EtOH adsorbed on fluorinated rutile TiO2(110), with 5.2 terminal F and 5.2 bridging F per nm², 0.87 intact molecules per nm²
functional: r2SCAN+rVV10
remark: the surface is metastable, as it has a lower form
shortest adsorbate–surface O–Ti distance: 2.20 Å
length of the shortest O-H···F H-bond, measured from the adsorbate H atom to the acceptor: 1.69 Å
largest C-O bond length change upon adsorption: 0.027 Å
largest O-H bond length change upon adsorption: 0.020 Å

RuO4 on NH-covered TiN(111) (θ = 1 ML NH, next-layer N sites), 1.08 intact molecules per nm²
functional: vdW-DF2
remark: an idealized termination; a bond of the surface opens
shortest adsorbate–surface O–Ti distance: 1.95 Å

CO adsorbed on the clean C54 TiSi2(001) surface, 0.64 intact molecules per nm²
functional: optB88-vdW
remark: the thin slab distorts; the surface is metastable, as it has a lower form
shortest adsorbate–surface O–Ti distance: 1.97 Å

H2O on clean tetragonal SrTiO3(001) with an outermost TiO2 layer, 0.83 intact molecules per nm²
functional: r2SCAN+rVV10
remark: the real surface's reconstruction is left out
shortest adsorbate–surface O–Ti distance: 2.17 Å
d_min(H···O) of O-H···O hydrogen bonds, adsorbate H to acceptor: 1.96 Å
largest O-H bond length change upon adsorption: 0.019 Å